First-principles data

Calculations on GaSb:Cd (N_Cd = 10^18.43 cm⁻³, T$_{growth}$ = 700 °C, anion share = 0.9) with our DFT code (r2SCAN) yield a log10 of the hole concentration in cm⁻³ of 18.45, an acceptor ionization energy of 0.0120 eV, a common logarithm of the solubility per cubic centimeter of 20.32 and a supersaturation of the dopant of -0.666 eV.
Calculations on ZnTe–10% CdTe solid solution with 10^19.29 cm⁻³ As doping, grown at 1000 °C (anion share 0.5) with VASP (PBEsol with hybrid band edges) yield a log10 of the hole concentration in cm⁻³ of 19.27, an acceptor ionization energy of 0.0519 eV, a log10(compensating charge concentration [cm^-3]) of 17.67 and a supersaturation of the dopant of 0.0583 eV.
Calculations on a sample of ZnTe grown at 1000 °C (anion share 0.2) with 10^19.8 Li and 10^17.5 S dopant atoms per cubic centimeter with VASP (PBEsol) yield a log10 of the hole concentration in cm⁻³ of 19.47, a log10(compensating charge concentration [cm^-3]) of 19.04, a common logarithm of the solubility per cubic centimeter of 21.09 and a supersaturation of the dopant of -0.234 eV.
Calculations on GaAs, doped with 10^16.62 cm⁻³ Mg, grown at 600 °C with anion share 0 with VASP (PBEsol with hybrid band edges) yield a log10 of the hole concentration in cm⁻³ of 16.61, an acceptor ionization energy of 0.0203 eV and a supersaturation of the dopant of -0.337 eV.
With HSE (25% exact exchange, 33% in cubic BN) defect energies in mass action, we obtain for BAs:Be (N_Be = 10^19.34 cm⁻³, T$_{growth}$ = 875 °C, anion share = 0) a log10 of the hole concentration in cm⁻³ of 19.34, a common logarithm of the solubility per cubic centimeter of 19.01 and a supersaturation of the dopant of 0.153 eV.
With our DFT code (r2SCAN), we obtain for SnSe, doped with 10^17.5 cm⁻³ Li, grown at 400 °C with anion share 0.5 a log10 of the hole concentration in cm⁻³ of 19.25, an acceptor ionization energy of 0.000865 eV, a log10(compensating charge concentration [cm^-3]) of 12.77 and a supersaturation of the dopant of -0.422 eV.
Calculations on GaSe:Zn (N_Zn = 10^17.85 cm⁻³, T$_{growth}$ = 850 °C, anion share = 0.8) with HSE06 defect energies in mass-action equilibrium yield a log10 of the hole concentration in cm⁻³ of 16.14 and a log10(compensating charge concentration [cm^-3]) of 15.75.
Calculations on WS2, doped with 10^20.7 cm⁻³ Nb, grown at 1100 °C with anion share 0.8 with our DFT code (r2SCAN) yield a log10 of the hole concentration in cm⁻³ of 20.70, an acceptor ionization energy of 0.110 eV and a supersaturation of the dopant of -0.133 eV.
Calculations on beryllium-doped GaP containing 32 mol% GaAs, with a dopant concentration of 10^19.3 cm⁻³, after growth in 10^−1 bar of hydrogen at 1000 °C and anion share 0.5 followed by annealing at 550 °C with our DFT code (r2SCAN) yield a log10 of the hole concentration in cm⁻³ of 19.30, an acceptor ionization energy of 0.0331 eV and a supersaturation of the dopant of -0.634 eV.
With our DFT code (r2SCAN), we obtain for MgTe–45% ZnTe solid solution with 10^17.35 cm⁻³ Li doping, grown at 700 °C (anion share 1) a log10 of the hole concentration in cm⁻³ of 17.28, a log10(compensating charge concentration [cm^-3]) of 13.42 and a supersaturation of the dopant of -0.842 eV.
With VASP (PBEsol with hybrid band edges), we obtain for GaAs:Zn (N_Zn = 10^19.2 cm⁻³, T$_{growth}$ = 850 °C, anion share = 0.48) a log10 of the hole concentration in cm⁻³ of 19.20, a common logarithm of the solubility per cubic centimeter of 19.98 and a supersaturation of the dopant of -0.350 eV.
With our DFT code (r2SCAN), we obtain for cubic-phase BN containing 10^18.5 Be atoms/cm³ after growth in 10^0 bar of hydrogen at 1600 °C (anion share 1) (remark: hydrogen from H2 or its compound with the anion, whichever gives it the lower chemical potential) a log10 of the hole concentration in cm⁻³ of 17.82, a common logarithm of the solubility per cubic centimeter of 19.64 and a supersaturation of the dopant of -0.835 eV.
With VASP (PBEsol with hybrid band edges), we obtain for 4H-SiC, doped with 10^20.7 cm⁻³ Al, grown at 1600 °C with anion share 1 a log10 of the hole concentration in cm⁻³ of 17.52, a log10(compensating charge concentration [cm^-3]) of 19.86 and a supersaturation of the dopant of 0.697 eV.
With our DFT code (r2SCAN), we obtain for tantalum-doped WS$_{2}$ containing 20 mol% MoS$_{2}$, with a dopant concentration of 10^20.56 cm⁻³, after growth in 10^−4 bar of hydrogen at 1100 °C and anion share 0.6 followed by annealing at 675 °C (remark: hydrogen from H2 or its compound with the anion, whichever gives it the lower chemical potential) a log10 of the hole concentration in cm⁻³ of 20.56 and a supersaturation of the dopant of -0.203 eV.
Calculations on SnO:Na (N_Na = 10^19.6 cm⁻³, T$_{growth}$ = 495 °C, anion share = 1) with VASP (PBEsol with hybrid band edges) yield a log10 of the hole concentration in cm⁻³ of 19.47 and a log10(compensating charge concentration [cm^-3]) of 15.28.
With our DFT code (r2SCAN), we obtain for hexagonal 4H-SiC grown at T = 2200 °C (anion share 1) and doped to 10^20.1 cm⁻³ with aluminum and to 10^19.6 cm⁻³ with tin a log10 of the hole concentration in cm⁻³ of 19.57, an acceptor ionization energy of 0.160 eV and a supersaturation of the dopant of 0.950 eV.